compound & symmetry & method & remark & computed k-mesh bandgap (can be wider than the actual bandgap, values under 0.1 eV given as 0) [eV] \\
\hline
NdNi4Sn2 & I4/mcm & PBE & 4f levels left out & 0.00 \\
Fe3LaSn6 & Pmmn & PBE & - & 0.00 \\
CdCoO4Rh & Pnma & PBE+U & - & 0.50 \\
FKNi4O5 & Cmmm & r2SCAN & - & 0.00 \\
RbK2FeF6 & P21/c & PBE+U & - & 4.15 \\
Cs3F9Fe2Ni & C2 & r2SCAN & - & 1.06 \\
Cs2F9KV2 & P63/mmc & r2SCAN & - & 0.00 \\
Mn2SiSn3Zr3 & P63/mcm & PBE & - & 0.00 \\